## amorphous InGaZnO4 with a low mass density of 4.75 g cm⁻³, O atom (bonded to 1 In, 1 Ga and 2 Zn at 1.89 to 2.25 Å), no defects, quench #8
HSE06 on r2SCAN geometries results
remark: such values missed their lab check; a learned potential made the glass
NQCC C_Q for ¹⁷O: 3.49 MHz

## Cu3Au-type HfIr3
TASK results
remark: not checked against measurements
specific Sharvin conductance, (001) plane: 0.906 ×10¹⁵ S/m²
specific Sharvin conductance, (110) plane: 0.877 ×10¹⁵ S/m²
specific Sharvin conductance, (111) plane: 0.885 ×10¹⁵ S/m²
⟨G/A⟩ in the ballistic limit, averaged over all plane normals: 0.890 ×10¹⁵ S/m²

## amorphous ternary oxide containing indium and gallium in a mole ratio of 2 to 1, In atom (bonded to 5 O and 1 H; to 6 O without the defect; 2.33 Å from the defect) at an O vacancy holding two H (charge +2; as one H on metal and a hydroxyl; the missing O was bonded to 4 In; nearest metals In at 2.1 Å, In at 2.2 Å, In at 2.3 Å, In at 2.6 Å and In at 3.6 Å)
r²SCAN results
remark: not checked against measurements; a learned potential made the glass; without the cell's charged background, about 0.2 eV higher per unit of positive charge; with the core hole its sign may differ
initial-state contribution to the In 1s binding energy shift from the average over In atoms in the defect-free film: 0.54 eV
In 1s BE shift (initial state only, same atom, defective minus pristine): 0.77 eV

## unsupported (010) nanosheet comprising 6 cationic layers of antipolar Pbca-ZrO2, planes indexed using lattice constants 10.1, 5.3, 5.1 Å, surface oxygen replaced by NH, 2 on each face of the 51 Å² cell
PBEsol on r2SCAN+rVV10 geometries results
remark: not checked against measurements; sensitive to the arrangement of H
absolute difference in E_vac between the top and bottom surfaces: 0.00 eV

## the aqueous reaction HF + SiCl(OSiH3)3 → HCl + SiF(OSiH3)3, undissociated molecules at 1 mol/L in pure water, no explicit solvent
r2SCAN-D4/SMD//B3LYP-D4 results
remark: checked against only a few measurements; the continuum hydrates HF too weakly
reaction Gibbs energy Δ_rG at 25 °C: -44.4 kJ/mol

## cubic boron phosphide, Si interstitial (Si_i), defect charge of +2
HSE06 results
remark: from a small supercell, whose images affect the defect strongly
separation between the silicon atom and each of its 4 nearest boron atoms: 2.01 Å
separation between the silicon atom and each of its 6 nearest phosphorus atoms: 2.40 Å

## Si–N bond rupture upon H3PO4 attack on the silicon nitride model compound Si(NH2)2F-NH2 in aqueous media, explicit solvation by 3 further H2O, 1 mol dm⁻³ etchant, by an associative mechanism
r2SCAN-D4/SMD//B3LYP-D4 results
remark: this method missed its lab check
Int3 adduct free energy vs. free reactants (25 °C): -63.1 kJ/mol
ΔG(separated reactants → adduct Int4) at 25 °C: -91.2 kJ/mol
Gibbs free energy change from the isolated reactants to the fifth transition state, which involves 3 hydrogen transfers, at 25 °C: -89.5 kJ/mol
ΔG for forming the fifth intermediate, an adduct, from the separate reactants at 25 °C: -130.9 kJ/mol
ΔG(TS6, Si–N cleavage) vs. separated reactants at 25 °C: -87.3 kJ/mol
ΔG of the product complex vs. separated reactants (25 °C): -130.6 kJ/mol

## pair of neutral Y and I atoms in vacuum, lowest-energy electronic solution found
scalar-relativistic r2SCAN results
energy of the next electron configuration found above the lowest at 0.35 Å separation: 0.59 eV
energy of the next electron configuration found above the lowest at 0.4 Å separation: 0.62 eV
energy of the next electron configuration found above the lowest at 0.45 Å separation: 0.85 eV
energy of the next electron configuration found above the lowest at 0.5 Å separation: 0.61 eV
energy of the next electron configuration found above the lowest at 1.1 Å separation: 0.30 eV
energy of the next electron configuration found above the lowest at 1.2 Å separation: 0.66 eV

## 2H-MoS2 in P63/mmc, Y on Mo's site
DD-RSH-CAM results
remark: the carriers may be the host's own; this method missed its lab check
acceptor level (0/-) above E_v: 0.11 eV
acceptor level (0/-) below E_c: 1.36 eV
double acceptor level (-/2-) above E_v: 0.88 eV
double acceptor level (-/2-) below E_c: 0.59 eV

## clean Cu(111) surface, intact adsorbed EtOH, coverage 1.14 × 10¹⁴ cm⁻²
r2SCAN on r2SCAN+rVV10 geometries results
Φ (with adsorbate): 3.83 eV

## sinoite (disilicon dinitride oxide), Fe substitutional on Si (FeSi), charge -2, spin 2, about C1 symmetry, nucleus: N with 2 Si at 1.64 Å and 1 Fe at 1.98 Å, 1.98 Å from the atom with the most spin
HSE06 results
PAW-sphere p spin population of the atom: 0.022 electrons

## N2H4 adsorbed on H-terminated Si(111), with one H on each top Si atom, adsorbed without dissociation, 0.87/nm²
rev-vdW-DF2//r2SCAN+rVV10 results
remark: not checked against measurements
E_ad (negative values indicate attraction to the surface): -0.21 eV

## wurtzite AlN in P63mc, Li on Al's site next to interstitial H, in its lowest form at each charge
DD-r2SCAN results
remark: not checked against measurements
lowest principal elastic dipole moment at charge 0 (positive sign: defect expands the lattice): 6.1 eV
median of the three elastic dipole tensor eigenvalues for the defect with charge 0 (positive when the crystal tends to expand): 8.6 eV
highest principal component of the elastic dipole tensor, P_max (charge state 0, positive for expansion of the host): 9.4 eV

## amorphous ternary oxide containing gallium and zinc in a mole ratio of 2 to 1, Ga atom (bonded to 5 O; 3.25 Å from the defect) at an O vacancy holding one H (charge +1; as H on metal; the missing O was bonded to 3 Ga; nearest metals Ga at 1.9 Å, Ga at 2.4 Å, Ga at 2.6 Å, Ga at 3.0 Å and Zn at 3.3 Å)
LAK on r2SCAN geometries results
remark: such values missed their lab check; a learned potential made the glass; includes a lasting rearrangement of the glass
⁷¹Ga NMR quadrupolar coupling parameter C_Q: -9.5 MHz

## elementary step CHOH* + * → CH* + OH* on Rh(211)
non-spin-polarized r2SCAN+rVV10//rev-vdW-DF2 results
remark: the same calculation in rev-vdW-DF2 missed its lab check; these minima needn't be the lowest
forward barrier height from the neighboring reactant-side minimum to the saddle point: 0.272 eV
reverse barrier from the local minimum just after the transition state: 1.668 eV

## CH2CC adsorbed on Al-terminated RuAl(100) precovered with 1.9 tmm per nm², 1.07 nm² cell, tmm: trimethylenemethane
rev-vdW-DF2 results
total net Bader charge summed over the adsorbate atoms: -1.61 e
work function shift upon adsorption: 0.28 eV
wavenumber of the stiffest harmonic adsorbate mode: 3000 cm^-1

## hydrogenated amorphous silicon carbonitride (SiCN:H) with 21% H (modelled as Si46N32C26H28), reaction Si-C + NH3 → Si-NH2 + H-C of one molecule with one Si-C bond, at one 1.88 Å bond picked as typical, with the attacked Si bonded to 2 N and 2 C, and the leaving C to 1 H and 3 Si at angles of 109°, 114° and 116° to the bond, before the molecule comes
r2SCAN+rVV10 results
remark: the glass is a bond-switching model
net charge on the attacked Si by Bader partitioning: 2.86 e
net atomic charge of the leaving C from Bader analysis: -1.90 e

## near-interfacial V_O defect with one H atom added, a-Al2O3 on a-In3GaZn2O8, 0.4 Å from interface 1 on the amorphous In3GaZn2O8 side
HSE06 results
remark: one site in one model; a lower structure may be missing; the passivant doesn't stay bonded at the defect; its depth differs with its charge; not checked against measurements
passivation reaction energy at the midgap Fermi level of amorphous In3GaZn2O8, chemical potential set by H2 molecules (negative if exothermic): -1.59 eV

## Pd2Si in P-62m, Si on Pd's site paired with one Pd vacancy
r2SCAN + transition-state theory with r2SCAN vibrations results
remark: this method missed its lab check on diffusion in compounds; its lowest form is 2 × Pd vacancy plus Si interstitial; the vibrations may not be converged with the k-points; a lower path may exist; may depend on the cell's size; the crystal distorts easily, so it may depend on the cell; may be far off, as the crystal is nearly unstable
log₁₀ of the defect's own diffusivity parallel to c (cm²/s, not multiplied by defect concentration) at 300 °C: -13.1

## Al(CH3)2BrCl + TaBr4 → Ta(CH3)Br4 + Al(CH3)BrCl reaction with all species adsorbed on Al-terminated Al3Ta(110)
harmonic transition-state theory on optB88-vdW//rev-vdW-DF2 results
remark: the same calculation in rev-vdW-DF2 missed its lab check on barriers; only an estimate, as no saddle converged
log10 of the forward rate constant in site⁻¹ s⁻¹ at 200 °C and unit coverages: -9.1
log10 of the forward rate constant in site⁻¹ s⁻¹ at 300 °C and unit coverages: -5.4
log10 of the forward rate constant in site⁻¹ s⁻¹ at 400 °C and unit coverages: -2.8
log10 k_b (s⁻¹ per site, unit coverages) at 300 °C: 0.6

## cubic Ir (iridium) in Fm-3m, Br interstitial (Br_i), ground-state configuration, Br adjacent to 4 Ir, Br2 gas as the Br reservoir
r2SCAN+rVV10 on rescaled r2SCAN geometries results
remark: not checked against measurements; the small cell strains the interstitial, raising its energy
solution energy E_sol excluding zero-point energy: 11.02 eV
energy of solution corrected for zero-point vibrations using r2SCAN frequencies: 11.08 eV

## magnesium-doped HfO2, antipolar orthorhombic phase (Pbca), 3.12% of cation sites doped, 1.56% of oxygen sites vacant as compensation, ε_xx = ε_yy = -2% referred to the polar phase's (001) plane, this phase's own lowest-energy orientation, one SQS realization, Hf31MgO63
GGA-PBEsol results
remark: not checked against measurements
shortest lattice parameter of the pseudocubic cell: 4.915 Å
second-longest pseudocubic lattice parameter: 5.116 Å
longest pseudocubic axis: 5.223 Å

## Cl⁻ + VCl2I⁺ ion-pair channel of gas-phase VCl3I under electron impact
CCSD(T)//ωB97X-D3(BJ) results
remark: not checked against measurements; some of this molecule's thresholds have a large triples correction
thermochemical threshold E_th(0 K): 8.44 eV

## surface dissociation step CH3CCH* + * → CH3CC* + H* on Al/Sc-terminated Al3Sc(111)
RPBE//rev-vdW-DF2 results
remark: not checked against measurements
reaction energy at infinite separation of the adsorbed species: 0.58 eV